DFT results

- Hf1 N8 Ti1 Zr6 (space group No. 10), -3% uniaxial strain parallel to [010]: DFT (r2SCAN) lattice parameter a 5.596 Å, lattice parameter b 3.111 Å, c-axis lattice parameter 10.78 Å, crystallographic density Dx 7.967 g/cm^3, average nearest-neighbor distance 2.238 Å, distance from nitrogen to the closest atom in its first coordination shell 2.185 Å
- YLuV2O8 (space group I-4m2), +1% biaxial strain in the (001) plane: DFT (PBE) lattice parameter a 7.170 Å, c-axis lattice parameter 6.233 Å, crystallographic density Dx 5.117 g/cm^3, average nearest-neighbor distance 1.817 Å, distance from oxygen to the closest atom in its first coordination shell 1.717 Å, longest center-to-vertex distance in the O coordination polyhedron 1.721 Å
- F5 Fe1 Mn1 (space group No. 15): PBE+U lattice parameter a 8.783 Å, lattice parameter b 6.388 Å, c-axis lattice parameter 7.611 Å, β (conventional cell) 115.9 degrees
- As4Se3S3, sheet: DFT (PBEsol) lattice parameter a 4.142 Å, lattice parameter b 11.70 Å, average nearest-neighbor distance 2.317 Å, geometric thickness (center to center of the outermost atoms) 2.816 Å